Calculated properties

1. tetragonal BiOBr, structure relaxed with r2SCAN+rVV10: QSGW computed band gap 4.05 eV [measured: band gap = 2.8 eV (matlockite (PbFCl type), approximate)]